DFT results

Q: What does GGA-PBEsol give for NaScBi₂O₆ [R3, #146] (+3% biaxial strain parallel to (0001))?
A: The lowest optical phonon at the zone centre (negative if imaginary) is 105.9 cm⁻¹.